DFT results

[r²SCAN molecular dynamics] Si0.5Ge0.5(100)-(2×1):H surface with one H bonded to each dimer atom, recoil ejection of Ge from the surface, Ge launched straight out along the surface normal, 3×Ge-Ge + 1×Ge-Si bonds, 2.66 Å under the highest atom, A = 1.22 nm², T = 0 K (remark: not checked against measurements; it probably has to squeeze past another atom; a weaker kick sends it skimming sideways, and might free it in the end; from the kinematics of one elastic head-on hit from behind, so not a sputtering threshold): lowest helium ion kinetic energy that can impart the threshold recoil = 55.1 eV, lowest neon ion kinetic energy that can impart the threshold recoil = 16.0 eV, lowest argon ion kinetic energy that can impart the threshold recoil = 11.9 eV, lowest krypton ion kinetic energy that can impart the threshold recoil = 11.0 eV, lowest xenon ion kinetic energy that can impart the threshold recoil = 11.9 eV, electron beam energy at the knock-on threshold = 283 keV
[r²SCAN molecular dynamics] hydroxylated monoclinic HfO2(001), with 7.6 bridging OH per nm², then modified (added HF: 0.9 per nm²), recoil ejection of F from the surface, T = 0 K, cell area A = 1.06 nm², outward recoil ⊥ surface, F bound to 1 surface Hf, height −0.08 Å relative to the topmost atom (remark: not checked against measurements; the fragment may still share charge with the slab where its flight was stopped; from the kinematics of one elastic head-on hit from behind, so not a sputtering threshold): lowest helium ion kinetic energy that can impart the threshold recoil = 14.4 eV, lowest neon ion kinetic energy that can impart the threshold recoil = 8.29 eV, lowest argon ion kinetic energy that can impart the threshold recoil = 9.48 eV, lowest krypton ion kinetic energy that can impart the threshold recoil = 13.7 eV, lowest xenon ion kinetic energy that can impart the threshold recoil = 18.7 eV, electron beam energy at the knock-on threshold = 67.3 keV
[r²SCAN molecular dynamics] surface obtained by adding 4.4 Cl atoms per nm² to bare Al(110), recoil ejection of Cl from the surface, Cl knocked outward at 0° to the surface normal, no atom higher, 1 Cl-Al bond to the substrate, 0.90 nm² supercell at 0 K (remark: this method missed its lab check on differences between elements' cohesive energies; from the kinematics of one elastic head-on hit from behind, so not a sputtering threshold): lowest helium ion kinetic energy that can impart the threshold recoil = 13.6 eV, lowest neon ion kinetic energy that can impart the threshold recoil = 5.36 eV, lowest argon ion kinetic energy that can impart the threshold recoil = 4.97 eV, lowest krypton ion kinetic energy that can impart the threshold recoil = 5.93 eV, lowest xenon ion kinetic energy that can impart the threshold recoil = 7.40 eV, electron beam energy at the knock-on threshold = 74.6 keV
[r²SCAN molecular dynamics] initially bare Cu(110), then modified (added N: 8.4 per nm²), recoil ejection of N from the surface, kick along the outward normal to the N atom, which has 4 N-Cu bonds to the surface and is outermost, 0.72 nm² cell at 0 K (remark: this method missed its lab check on differences between elements' cohesive energies; from the kinematics of one elastic head-on hit from behind, so not a sputtering threshold): lowest helium ion kinetic energy that can impart the threshold recoil = 8.65 eV, lowest neon ion kinetic energy that can impart the threshold recoil = 6.18 eV, lowest argon ion kinetic energy that can impart the threshold recoil = 7.78 eV, lowest krypton ion kinetic energy that can impart the threshold recoil = 12.2 eV, lowest xenon ion kinetic energy that can impart the threshold recoil = 17.2 eV, electron beam energy at the knock-on threshold = 36.8 keV
[r²SCAN molecular dynamics] initially bare TiN(100), then modified (added O: 11.2 per nm²), recoil ejection of O from the surface, kick along the outward normal to the O atom, which has 2 O-Ti bonds to the surface and is outermost, 0.71 nm² cell at 0 K (remark: not checked against measurements; from the kinematics of one elastic head-on hit from behind, so not a sputtering threshold): lowest helium ion kinetic energy that can impart the threshold recoil = 15.3 eV, lowest neon ion kinetic energy that can impart the threshold recoil = 9.91 eV, lowest argon ion kinetic energy that can impart the threshold recoil = 12.0 eV, lowest krypton ion kinetic energy that can impart the threshold recoil = 18.2 eV, lowest xenon ion kinetic energy that can impart the threshold recoil = 25.2 eV, electron beam energy at the knock-on threshold = 66.9 keV
[r²SCAN molecular dynamics] dimerized Ge(100) (2×1) with a single H chemisorbed on every dimer atom, recoil ejection of H from the surface, recoil of the topmost H atom (1 H-Ge bond to the surface) at 50° to the outward normal, random open azimuth, 1.28 nm² supercell at 0 K (remark: this method missed its lab check on differences between elements' cohesive energies; a weaker kick sends it skimming sideways, and might free it in the end; from the kinematics of one elastic head-on hit from behind, so not a sputtering threshold): lowest helium ion kinetic energy that can impart the threshold recoil = 5.78 eV, lowest neon ion kinetic energy that can impart the threshold recoil = 20.5 eV, lowest argon ion kinetic energy that can impart the threshold recoil = 38.7 eV, lowest krypton ion kinetic energy that can impart the threshold recoil = 79.1 eV, lowest xenon ion kinetic energy that can impart the threshold recoil = 123 eV, electron beam energy at the knock-on threshold = 1.71 keV
[r²SCAN molecular dynamics] fluorinated bixbyite-type In2O3(111) with a bridging F density of 3.4 nm⁻², recoil ejection of O from the surface, θ = 50° from the outward normal, φ random over open azimuths, O with 3 O-In surface bonds sitting 0.63 Å beneath the highest atom, 1.78 nm² cell, T = 0 K (remark: not checked against measurements; it probably has to squeeze past another atom; from the kinematics of one elastic head-on hit from behind, so not a sputtering threshold): lowest helium ion kinetic energy that can impart the threshold recoil = 11.4 eV, lowest neon ion kinetic energy that can impart the threshold recoil = 7.37 eV, lowest argon ion kinetic energy that can impart the threshold recoil = 8.90 eV, lowest krypton ion kinetic energy that can impart the threshold recoil = 13.5 eV, lowest xenon ion kinetic energy that can impart the threshold recoil = 18.8 eV, electron beam energy at the knock-on threshold = 50.5 keV